DFT results

Q: What does LDA give for Cd₃SiGe₂N₆ (C2/m, monoclinic) (on the lattice of Zn3SiGe2N6) (remark: doubtful)?
A: The electron effective mass is 0.70 m₀.

Task: estimate the PBE result for Mg₃Al₂S₆ (R3, rhombohedral).
Answer: electron effective mass 0.30 m₀

Q: What does r²SCAN give for LiLaTa₂O₇ (I4̄m2, tetragonal)?
A: The electron effective mass is 0.54 m₀.

Task: estimate the PBEsol result for CdGa₂GeN₄ (I4̄, tetragonal) (+0.75% biaxial strain in the (001) plane).
Answer: electron effective mass 0.12 m₀

Task: estimate the PBE result for Zn₂Hg₂S₃Se (Pmm2, orthorhombic) (-1.6% uniaxial strain along [100]) (remark: doubtful: the gap is so narrow that the bands may be inverted).
Answer: electron effective mass 0.04 m₀

Task: estimate the PBEsol result for Mg2Zn3S4Se (R3m) (+4.5% biaxial strain in the (0001) plane).
Answer: electron effective mass 0.17 m₀

Q: What does PBEsol give for K₃TaO₈ (I4̄2m, tetragonal) (+0.8% biaxial strain in the (001) plane)?
A: The electron effective mass is 1.50 m₀.

Q: What does MS2 give for silicon carbide (SiC) (P6₃mc, hexagonal) (+1.6% biaxial strain in the (0001) plane) (remark: doubtful: the result may have an error that comes from the set-up or the analysis)?
A: The electron effective mass is 0.47 m₀.
As measured, unstrained SiC (α, wurtzite, P63mc) has an electron mass of 0.6 m_e.